Computed values

| Crystal | Symmetry | Theory | Volume [Å3/atom] |
|---|---|---|---|
| orthorhombic Al1 Ga2 N2 P1 | Imm2, no. 44 | PBEsol | 14 |
| tetragonal Fe8 Ga1 | I4/mmm, no. 139 | PBEsol | 11 |